{"compound": "KAl2F7", "space_group": "P4/mbm", "method": "r2SCAN", "volume [Å³/atom]": 12.3}
{"compound": "MnNiBi", "space_group": "P4/nmm", "method": "r2SCAN", "volume [Å³/atom]": 18.4}
{"compound": "Tl₂Fe₄O₇", "space_group": "Cm", "method": "r2SCAN", "volume [Å³/atom]": 15.1}
{"compound": "Sc2Be2C2S", "space_group": "R-3m", "method": "r2SCAN", "formation energy [eV/atom]": -0.98}
{"compound": "LaAuSn", "space_group": "F4̄3m", "method": "r2SCAN+rVV10", "volume [Å³/atom]": 27.8}
{"compound": "K3Na2Se4I", "space_group": "P63/mmc", "method": "r2SCAN+rVV10", "formation energy [eV/atom]": -1.16}
{"compound": "BaCoSi₂O₆", "space_group": "P4̄2₁m", "method": "r2SCAN+U", "volume [Å³/atom]": 14.2}
{"compound": "YTiB4", "space_group": "P6/mmm", "system": "compare: mixture", "method": "LDA", "volume in LDA [Å³ per atom]": 9.72, "formation energy in LDA [eV per atom]": -0.873}
{"compound": "HfMnSi₂", "space_group": "Pbam", "method": "r2SCAN", "volume [Å³/atom]": 14.4}
{"compound": "Cs₂NaInH₆", "space_group": "P3̄m1", "method": "r2SCAN", "magnetic moment [μB/atom]": 0.00}
{"compound": "Ag₂UCl₆", "space_group": "P3̄", "method": "r2SCAN+rVV10", "volume [Å³/atom]": 21.8}
{"compound": "CsSmMnSe₃", "space_group": "Cmcm", "method": "r2SCAN linear response, Monte Carlo", "Néel temperature by linear response [K]": 87}
{"compound": "SrIr₂P₂", "space_group": "P3₁21", "method": "r2SCAN", "formation energy [eV/atom]": -1.04}
{"compound": "K2Te7", "space_group": "R-3c", "method": "r2SCAN+rVV10", "volume [Å³/atom]": 36.8}
{"compound": "NaMoSi₂O₆", "space_group": "I4/m", "method": "r2SCAN", "formation energy [eV/atom]": -2.57}
{"compound": "Cu₂PtS₆", "space_group": "Pnnm", "method": "r2SCAN", "magnetic moment [μB/atom]": 0.00}
{"compound": "FePd₃H₄", "space_group": "Pm3̄m", "method": "r2SCAN", "remark": "the magnetic order is undecided", "largest atomic moment [μB]": 2.85}
{"compound": "Nd₂FeAlO₆", "space_group": "P2₁/c", "method": "r2SCAN+U", "density [g/cm³]": 6.85, "energy above competing phases [meV/atom]": 20}
{"compound": "SrCaZn4N4", "space_group": "P-3m1", "method": "DD-RSH-CAM with spin-orbit coupling", "theoretical excess of the least direct gap over the band gap by DD-RSH-CAM [eV]": 0.00}
{"compound": "CaCdB2O5", "space_group": "Pc", "method": "DD-RSH-CAM with spin-orbit coupling", "theoretical excess of the least direct gap over the band gap by DD-RSH-CAM [eV]": 0.00}
{"compound": "tetragonal spinel copper manganite", "method": "r2SCAN+U", "largest atomic moment [μB]": 3.33, "magnetisation [T]": 1.10, "size of the spin polarisation at Fermi level [%]": 100, "lead of parallel spins over the best other order [meV per magnetic atom]": 63}
{"compound": "LaFe2Ni3", "space_group": "P6/mmm", "method": "r2SCAN", "largest atomic moment [μB]": 2.97, "magnetisation [T]": 0.93, "size of the spin polarisation at Fermi level [%]": 16, "lead of parallel spins over the best other order [meV per magnetic atom]": 60}
{"compound": "UOs₂Be₂", "space_group": "I4/mmm", "method": "r2SCAN", "density [g/cm³]": 13.98, "cohesive energy [eV/atom]": 5.84, "states at Fermi level [per eV per atom]": 0.53}
{"compound": "lithium orthothiostannate", "space_group": "I4̄2m", "method": "r2SCAN+rVV10", "formation energy [eV/atom]": -1.13}
{"compound": "NaBe₄As₃", "space_group": "P4/mmm", "method": "PBE", "density [g/cm³]": 3.57, "energy above competing phases [meV/atom]": 10, "cohesive energy [eV/atom]": 3.32}
{"compound": "La₃Yb₂Sb₃As", "space_group": "P6₃/mcm", "method": "r2SCAN", "magnetic moment [μB/atom]": 0.05}
{"compound": "LiTaMoO₆", "space_group": "P2₁2₁2", "method": "r2SCAN+rVV10", "formation energy [eV/atom]": -2.59}
{"compound": "NbS₂Cl₂", "space_group": "C2/m", "method": "PBE", "density [g/cm³]": 2.82, "energy above competing phases [meV/atom]": -33, "cohesive energy [eV/atom]": 4.26, "lab value": "NbS2Cl2 (monoclinic, C2/m): density = 3.45 g/cm³ (X-ray density)"}
{"compound": "Ti₂O(PO₄)₂", "space_group": "I4/mmm", "method": "r2SCAN", "magnetic moment [μB/atom]": 0.00}
{"compound": "half-Heusler TaFeSb", "space_group": "F-43m", "method": "r2SCAN", "volume [Å³/atom]": 17.2}
{"compound": "SrP₂N₄", "space_group": "Cm", "method": "r2SCAN", "formation energy [eV/atom]": -1.04}
{"compound": "Na₅Mn₅P₄N", "space_group": "C2/m", "method": "r2SCAN", "formation energy [eV/atom]": -0.62}